Calculated properties

rhombohedral TlPaO₄ (R-3m) | GGA-PBEsol | formation energy: -2.40 eV/atom
tetragonal NaCaAs (P4/nmm) | rev-vdW-DF2 | formation energy: -0.90 eV/atom
orthorhombic CaCoO₃ (Cmcm) | r²SCAN | formation energy: -1.98 eV/atom
orthorhombic PaUCo₂ (Pmma) | r²SCAN | formation energy: -0.08 eV/atom
Cs2HfOSe2 (Cmcm) | r²SCAN+rVV10 | formation energy: -1.96 eV/atom
orthorhombic YSeCl (Pmmn) | r²SCAN+rVV10 | formation energy: -2.41 eV/atom
hexagonal NaNbTe₂ (P6₃/mmc) | r²SCAN+rVV10 | formation energy: -0.75 eV/atom
monoclinic RhSi₃As₃ (Cm) | r²SCAN+rVV10 | formation energy: -0.34 eV/atom
monoclinic PbZn₂PI₃ (Pm) | r²SCAN+rVV10 | formation energy: -0.46 eV/atom
LiCdGaF6 (P-31c) | GGA-PBE | formation energy: -2.57 eV/atom
monoclinic NaBBr₄ (P2₁/m) | r²SCAN+rVV10 | formation energy: -0.95 eV/atom
hexagonal SrPtGe (P-6m2) | r²SCAN | formation energy: -0.91 eV/atom